[r2SCAN+rVV10] bare Ta(110), reaction SiCl4 → SiCl3* + Cl* (dissociative adsorption), 1.23 nm² cell: d(Si–Cl) at the TS (bond cleaved) = 2.31 Å, νi(TS), lower bound = 113 cm-1